Simulation summary

Crystal & System & Functional & Remark & Result \\
\hline
unpassivated clean GaP(110) surface & neutral Zn atom on Ga's site, 1.25 nm² cell & HSE06-D3(BJ)//r2SCAN+rVV10 & r2SCAN+rVV10 missed its lab check; its electronic state is in doubt & surface segregation energy from the 6th atomic layer, negative if favorable -0.51 eV; segregation energy from the sixth atomic layer to the second atomic layer, negative if favourable -0.04 eV; ΔE_seg from layer 6 to layer 3, negative when the atom prefers layer 3 -0.07 eV; fourth-layer segregation energy, referenced to the sixth layer, negative if favourable -0.03 eV \\
unpassivated clean AlAs(110) surface & neutral P atom on As's site, 1.36 nm² cell & r2SCAN+rVV10 & this method missed its lab check & surface segregation energy from the 6th atomic layer, negative if favorable 0.17 eV; segregation energy from the sixth atomic layer to the second atomic layer, negative if favourable 0.00 eV; ΔE_seg from layer 6 to layer 3, negative when the atom prefers layer 3 0.03 eV; fourth-layer segregation energy, referenced to the sixth layer, negative if favourable 0.00 eV \\
unpassivated clean InSb(110) surface & neutral Ge atom on In's site, 1.80 nm² cell & RPBE//r2SCAN+rVV10 & r2SCAN+rVV10 missed its lab check & surface segregation energy from the 6th atomic layer, negative if favorable -0.20 eV; ΔE_seg from layer 6 to layer 3, negative when the atom prefers layer 3 -0.07 eV; fourth-layer segregation energy, referenced to the sixth layer, negative if favourable 0.00 eV \\
unpassivated clean GaP(110) surface & neutral S atom on P's site, 1.25 nm² cell & HSE06-D3(BJ)//r2SCAN+rVV10 & r2SCAN+rVV10 missed its lab check; its electronic state is in doubt; may include the trapping of the dopant's carrier & surface segregation energy from the 6th atomic layer, negative if favorable -1.07 eV; segregation energy from the sixth atomic layer to the second atomic layer, negative if favourable -0.40 eV; ΔE_seg from layer 6 to layer 3, negative when the atom prefers layer 3 -0.33 eV; fourth-layer segregation energy, referenced to the sixth layer, negative if favourable -0.26 eV \\
unpassivated clean GaAs(110) surface & neutral O atom on As's site, 1.35 nm² cell & rev-vdW-DF2//r2SCAN+rVV10 & r2SCAN+rVV10 missed its lab check; includes a rearrangement of the surface & surface segregation energy from the 6th atomic layer, negative if favorable -0.94 eV; ΔE_seg from layer 6 to layer 3, negative when the atom prefers layer 3 0.00 eV; fourth-layer segregation energy, referenced to the sixth layer, negative if favourable -0.09 eV \\
unpassivated clean InSb(110) surface & neutral Al atom on In's site, 1.80 nm² cell & RPBE//r2SCAN+rVV10 & r2SCAN+rVV10 missed its lab check & surface segregation energy from the 6th atomic layer, negative if favorable 0.30 eV; segregation energy from the sixth atomic layer to the second atomic layer, negative if favourable 0.02 eV; ΔE_seg from layer 6 to layer 3, negative when the atom prefers layer 3 -0.02 eV; fourth-layer segregation energy, referenced to the sixth layer, negative if favourable 0.01 eV \\